Ti2NaO3 [P-3m1] was studied in TPSS, where its density of states within about 0.4 eV of the Fermi level equals 0.338 states/eV per atom.
B1 ZrC was studied in RPBE, where its density of states within about 0.4 eV of the Fermi level equals 0.154 states/eV per atom.